{"formula": "clean (110) surface of tungsten", "case": "MoCl5 adsorbed on a full inhibitor layer of diethyl sulfide (bound by Et2S → C2H5S* + C2H5*; 2.7 per nm²), less one molecule per cell,, 1.48 nm² cell, gas at 10 Pa", "xc": "transition-state theory on optB88-vdW//r2SCAN+rVV10", "remark": "not checked against measurements; the inhibitors move aside, over an unknown barrier; with estimated vibrations", "log10 of the equilibrium fractional coverage by the intact molecule, ignoring reactions (400 °C)": 0.0}
{"formula": "clean (0001) surface of ruthenium", "case": "RuO4 adsorbed on a full inhibitor layer of HCOOH (bound by HCOOH → CHO2* + ½ H2; 7.6 per nm²), 1.57 nm² cell, gas at 10 Pa", "xc": "transition-state theory on optB88-vdW//r2SCAN+rVV10", "remark": "not checked against measurements; with estimated vibrations", "log10 of the equilibrium fractional coverage by the intact molecule, ignoring reactions (250 °C)": -1.6}
{"formula": "non-crystalline SiO2 with 4.1 surface OH groups per square nanometer", "case": "tetrakis(dimethylamido)hafnium adsorbed on a full inhibitor layer of HCOOH (bound by HCOOH + OH* → CHO2* + H2O; 4.1 per nm²), 1.45 nm² cell, gas at 10 Pa", "xc": "transition-state theory on ωB97M-V//r2SCAN+rVV10", "remark": "not checked against measurements; one patch of a glass that a learned potential made; the slab has a lower form; with estimated vibrations", "log10 of the equilibrium fractional coverage by the intact molecule, ignoring reactions (250 °C)": -9.7}
{"formula": "amorphous Si3N4 film surface with NH2 and NH site densities of 4.3 and 4.3 nm⁻², respectively", "case": "PCl3 adsorbed, 1.16 nm² cell, gas at 10 Pa", "xc": "transition-state theory on HSE06-D3(BJ)//r2SCAN+rVV10", "remark": "not checked against measurements; one patch of a glass that a learned potential made; the adsorbed molecule has a nearly broken bond; the slab has a lower form", "log10 of the equilibrium fractional coverage by the intact molecule, ignoring reactions (250 °C)": -3.4}
{"formula": "non-crystalline Al2O3 with 7.2 surface OH groups per square nanometer", "case": "H2 adsorbed on a full inhibitor layer of pivalic acid (bound by tBuCOOH + OH* → C5H9O2* + H2O; 3.6 per nm²), 1.11 nm² cell, gas at 10 Pa", "xc": "transition-state theory on ωB97M-V//r2SCAN+rVV10", "remark": "r2SCAN+rVV10 missed its lab check on layers' densities and losses; one patch of a glass that a learned potential made; the slab has a lower form", "log10 of the equilibrium fractional coverage by the intact molecule, ignoring reactions (250 °C)": -7.1}
{"formula": "non-crystalline HfO2 with 6.7 surface OH groups per square nanometer", "case": "(tert-butyl)(dimethylamino)dimethylsilane adsorbed, 1.19 nm² cell, gas at 10 Pa", "xc": "transition-state theory on HSE06-D3(BJ)//r2SCAN+rVV10", "remark": "not checked against measurements; one patch of a glass that a learned potential made", "log10 of the equilibrium fractional coverage by the intact molecule, ignoring reactions (250 °C)": -3.3}
{"formula": "clean (110) surface of molybdenum", "case": "(diisopropylamino)silane adsorbed on a full inhibitor layer of (dimethylamino)trimethylsilane (bound by SiMe3(NMe2) → SiC5H14N* + ½ H2; 2.0 per nm²), less one molecule per cell,, 1.54 nm² cell, gas at 10 Pa", "xc": "transition-state theory on rev-vdW-DF2//r2SCAN+rVV10", "remark": "not checked against measurements; with estimated vibrations", "log10 of the equilibrium fractional coverage by the intact molecule, ignoring reactions (250 °C)": 0.0}
{"formula": "bare TiN(100)", "case": "tricarbonyl(trimethylenemethane)ruthenium adsorbed on a full inhibitor layer of 3-hexyne (bound by hexyne → C6H9* + ½ H2; 2.8 per nm²), 1.78 nm² cell, gas at 10 Pa", "xc": "transition-state theory on r2SCAN+rVV10", "remark": "not checked against measurements; its electronic state is in doubt; with estimated vibrations", "log10 of the equilibrium fractional coverage by the intact molecule, ignoring reactions (250 °C)": -9.4}